Computed values

formula, space group, system, method, remark, result
Ge₃CO₈, "P1, no. 1", on the lattice of Si3CO8, HSE06+BSE, -, Eb (lowest direct exciton) 1.369 eV; first bright exciton energy EX 4.727 eV; index of refraction n at a wavelength of 589 nm accounting for electron-hole attraction 1.743
RbBa2TaO5, Immm, -, G0W0+BSE, -, Eb (lowest direct exciton) 0.825 eV; first bright exciton energy EX 4.671 eV; index of refraction n at a wavelength of 589 nm accounting for electron-hole attraction 2.070
MgLa2HfO6, R-3, -, HSE06+BSE, doubtful, Eb (lowest direct exciton) 0.675 eV; first bright exciton energy EX 5.743 eV; index of refraction n at a wavelength of 589 nm accounting for electron-hole attraction 2.127
Rb₂AsOF₅, "I4mm, no. 107", +1% biaxial strain in the (110) plane, HSE06+BSE, -, Eb (lowest direct exciton) 2.943 eV
HfSiO₄, "P4̄2₁m, no. 113", -, G0W0+BSE, -, Eb (lowest direct exciton) 0.699 eV; index of refraction n at a wavelength of 589 nm accounting for electron-hole attraction 1.950
Hf₃TiO₈, "C2/m, no. 12", -2.4% biaxial strain in the (001) plane, HSE06+BSE, -, Eb (lowest direct exciton) 0.519 eV; index of refraction n at a wavelength of 589 nm accounting for electron-hole attraction 2.302
GaTaO4, Pnc2, -, HSE06+BSE, -, Eb (lowest direct exciton) 0.703 eV; index of refraction n at a wavelength of 589 nm accounting for electron-hole attraction 2.208
KAlC2O6, R-3, -, HSE06+BSE, -, Eb (lowest direct exciton) 3.237 eV; first bright exciton energy EX 5.990 eV; index of refraction n at a wavelength of 589 nm accounting for electron-hole attraction 1.683